{"formula": "TlBr₂F", "sg": "C2/m, #12", "xc": "r2SCAN+rVV10", "remark": "has imaginary modes", "lowest phonon frequency ω_min (imaginary shown as negative) [cm⁻¹]": -11, "upper limit of the phonon spectrum [cm⁻¹]": 385, "highest long-wavelength LO phonon frequency ωLO [cm⁻¹]": 385}
{"formula": "In2SeS", "sg": "P3m1", "xc": "r2SCAN+rVV10", "remark": "has imaginary modes", "lowest phonon frequency ω_min (imaginary shown as negative) [cm⁻¹]": -12, "upper limit of the phonon spectrum [cm⁻¹]": 367, "highest long-wavelength LO phonon frequency ωLO [cm⁻¹]": 367}
{"formula": "CsFeCl₄ (cesium tetrachloroferrate(III))", "sg": "Pnma, #62", "xc": "r2SCAN+U+rVV10", "remark": "has imaginary modes", "lowest phonon frequency ω_min (imaginary shown as negative) [cm⁻¹]": -12, "upper limit of the phonon spectrum [cm⁻¹]": 412, "highest long-wavelength LO phonon frequency ωLO [cm⁻¹]": 412}
{"formula": "AlTe (aluminum monotelluride)", "sg": "Fmm2, #42", "xc": "r2SCAN+rVV10", "remark": "has imaginary modes", "lowest phonon frequency ω_min (imaginary shown as negative) [cm⁻¹]": -13, "upper limit of the phonon spectrum [cm⁻¹]": 438}
{"formula": "CuLaCaSe₃", "sg": "Cmcm, #63", "xc": "r2SCAN+rVV10", "remark": "has imaginary modes", "lowest phonon frequency ω_min (imaginary shown as negative) [cm⁻¹]": -20, "upper limit of the phonon spectrum [cm⁻¹]": 233, "highest long-wavelength LO phonon frequency ωLO [cm⁻¹]": 233}
{"formula": "cubic perovskite rubidium cadmium fluoride", "xc": "DFT (r2SCAN)", "remark": "has imaginary modes", "lowest phonon frequency ω_min (imaginary shown as negative) [cm⁻¹]": -47, "upper limit of the phonon spectrum [cm⁻¹]": 507, "highest long-wavelength LO phonon frequency ωLO [cm⁻¹]": 476}
{"formula": "BaSrTi2O6", "sg": "P4/mmm", "xc": "DFT (r2SCAN)", "remark": "has imaginary modes", "lowest phonon frequency ω_min (imaginary shown as negative) [cm⁻¹]": -165, "upper limit of the phonon spectrum [cm⁻¹]": 800, "highest long-wavelength LO phonon frequency ωLO [cm⁻¹]": 778}
{"formula": "Gd2V2O7", "sg": "C2", "xc": "r2SCAN+U", "remark": "has imaginary modes", "lowest phonon frequency ω_min (imaginary shown as negative) [cm⁻¹]": -216, "upper limit of the phonon spectrum [cm⁻¹]": 823, "highest long-wavelength LO phonon frequency ωLO [cm⁻¹]": 806}
{"formula": "Cu₂OF₂", "sg": "Ibam, #72", "xc": "DFT (r2SCAN)", "remark": "has imaginary modes", "lowest phonon frequency ω_min (imaginary shown as negative) [cm⁻¹]": -177}
{"formula": "ZnBiF₅", "sg": "C2/c, #15", "xc": "DFT (r2SCAN)", "remark": "has imaginary modes", "lowest phonon frequency ω_min (imaginary shown as negative) [cm⁻¹]": -17, "upper limit of the phonon spectrum [cm⁻¹]": 572, "highest long-wavelength LO phonon frequency ωLO [cm⁻¹]": 562}
{"formula": "Ti₄Sr₄O₁₁", "sg": "Amm2, #38", "xc": "r2SCAN+U", "remark": "has imaginary modes", "lowest phonon frequency ω_min (imaginary shown as negative) [cm⁻¹]": -316}
{"formula": "ZnCu₃F₇", "sg": "R3m, #160", "xc": "DFT (r2SCAN)", "remark": "has imaginary modes", "lowest phonon frequency ω_min (imaginary shown as negative) [cm⁻¹]": -72}
{"formula": "CrAl₆Ca₄O₁₆", "sg": "I4̄, #82", "xc": "DFT (r2SCAN)", "remark": "has imaginary modes", "lowest phonon frequency ω_min (imaginary shown as negative) [cm⁻¹]": -39, "upper limit of the phonon spectrum [cm⁻¹]": 986, "highest long-wavelength LO phonon frequency ωLO [cm⁻¹]": 986}
{"formula": "BaSn2O3", "sg": "C2/m", "xc": "r2SCAN+rVV10", "remark": "has imaginary modes", "lowest phonon frequency ω_min (imaginary shown as negative) [cm⁻¹]": -52, "upper limit of the phonon spectrum [cm⁻¹]": 622, "highest long-wavelength LO phonon frequency ωLO [cm⁻¹]": 615}
{"formula": "Ti₇AlN₈", "sg": "Fm3̄m, #225", "xc": "DFT (r2SCAN)", "remark": "has imaginary modes", "lowest phonon frequency ω_min (imaginary shown as negative) [cm⁻¹]": -60, "upper limit of the phonon spectrum [cm⁻¹]": 634}
{"formula": "Ac₃O₄Br", "sg": "Cmcm, #63", "xc": "DFT (r2SCAN)", "remark": "has imaginary modes", "lowest phonon frequency ω_min (imaginary shown as negative) [cm⁻¹]": -9, "upper limit of the phonon spectrum [cm⁻¹]": 538, "highest long-wavelength LO phonon frequency ωLO [cm⁻¹]": 504}